Simulation summary

We ran r2SCAN meta-GGA on silver replacing silicon (site 1 of 2) in 4H-SiC (P6_3mc, #186) (2.78% Ag doping) (remark: doubtful: the moment doesn't fit the electron count, so bands are partly filled on this k-mesh) and found that its total spin magnetic moment of the cell is 1.22 μB and its largest local magnetic moment (spin contribution) is 0.232 μB.
We ran PET-OMat-S (machine-learned potential) on Cu4Al3 (R-3, #148) and found that its K_0 is 122 GPa.
When KAg2PSe4 (I-42m, #121) is calculated with r2SCAN meta-GGA, the hole effective mass (harmonic mean over directions) is 0.478 m0.
When the (100) surface of SrRhZn (P4/nmm, #129) (film thickness 6.7 Å) is calculated with AM05, the work function is 2.39 eV.
When Cu3AsS4 (P-43m, #215) is calculated with DFT (PBEsol), the electronic DOS in a window of about ±0.4 eV centered on the Fermi energy is 0.384 states/eV per atom.
When a 2D sheet of Hf3S5Te (P31m, #157) (number of layers: 2) is calculated with mBEEF, the hole effective mass (harmonic mean over directions) is 0.286 m0.
We ran SOGGA11 on PtNi2Te3Se3 (R3) and found that its electronic DOS in a window of about ±0.4 eV centered on the Fermi energy is 0.489 states/eV per atom.
When Ti4MoC4N (R-3m, #166) is calculated with r2SCAN meta-GGA, the lattice constant a is 3.045 angstrom and the lattice parameter c is 37.42 angstrom.
We ran PET-OMat-S+D3(BJ) (machine-learned potential) on Mg2HgZnSe4 (I-42m, #121) and found that its formation energy per atom is -0.80 eV/atom.
We ran mBEEF on the (11-20) surface of ScHf2N3 (P-3m1, #164) (film thickness 9.5 Å) and found that its calculated band gap is 0.00 eV.
When Al substituting for Si in Zr5Sn3Si (P63/mcm) (1 in 4) is calculated with r2SCAN+D3(BJ), the electronic DOS in a window of about ±0.4 eV centered on the Fermi energy is 0.566 states/eV per atom.
We ran DFT (PBEsol) on Mg3Y3Au2Cu (P-62m, #189) and found that its electronic DOS in a window of about ±0.2 eV centered on the Fermi energy is 0.779 states/eV per atom.